Ru(0001) fully covered with fcc-site H, surface Ru atom (bonded to 2 H and 9 Ru, and to Hf of the adsorbate; level with the adsorbate-free surface's top heavy atom; one of 2 alike) beside reacted Hf(OEt)4 (turned into C8H21HfO4 (with H from the slab, on Ru)), coverage 0.63 per nm² by r2SCAN+rVV10 (remark: other products may be lower) => smallest bonded Ru–H distance 1.79 Å, longest Ru–H bond 1.82 Å, shortest Ru–Ru bond length 2.63 Å, upper end of the Ru–Ru bond-length range 2.73 Å, Ru(surface)-Hf(adsorbate) bond distance 2.96 Å